Crystal; Space group; Case; Theory; Remark; E_f [eV]
AuAg2In; P-3m1; neutral Au vacancy, 36-atom cell, from the pure elements; r²SCAN; -; 0.87
ordered Ga0.125Al0.875Sb; Cm; point defect v_Sb^× (site 4 of 8), relative to the pure elements, supercell of 32 atoms; OFR2; doubtful: it includes the strain energy of another functional's geometry; 3.42
ordered Mg0.25Cd0.75Te; I-42m; point defect v_Cd^× (site 1 of 2), relative to the pure elements, supercell of 40 atoms; r²SCAN; doubtful; 3.19
Mg3CdZn2S6; R3m; point defect v_Zn^× (site 2 of 2), relative to the pure elements, supercell of 48 atoms; PET-OMat-S (machine-learned potential); -; 3.70
Pd3Ni3Ag2Sn4; P2/m; point defect v_Sn^× (site 2 of 2), relative to the pure elements, supercell of 24 atoms; r²SCAN; -; 1.82
ThOHCl; R-3m; point defect v_O^×, relative to the pure elements, supercell of 32 atoms; rVV10; -; 6.29
Ni7Au2; P-31m; point defect Ni_Au^×, in the gold-rich limit, using a cell of 27 atoms; mBEEF; doubtful: it includes the strain energy of another functional's geometry; -1.18
TaTe3; P21/m; neutral Ta interstitial, 32-atom cell, Ta-rich; r2SCAN+D3(BJ)-ATM; doubtful: it includes the strain energy of another functional's geometry; 1.16
Sc5Rh2Au; Fmmm; point defect v_Au^×, relative to the pure elements, supercell of 32 atoms; r2SCAN+SOC; doubtful: it includes the strain energy of another functional's geometry; 3.07
Zr8CN7; P4/mmm; point defect v_N^× (site 2 of 4), relative to the pure elements, supercell of 32 atoms; HSE06; doubtful: it includes the strain energy of another functional's geometry; 3.49
SrMg5Zn2; Immm; point defect v_Mg^× (9-fold site), relative to the pure elements, supercell of 24 atoms; HSE06; doubtful: it includes the strain energy of another functional's geometry; 1.11
Ge5Si2; R3m; neutral Ge vacancy (site 1 of 10), 42-atom cell, Si-rich; PET-OMat-S (machine-learned potential); -; 2.31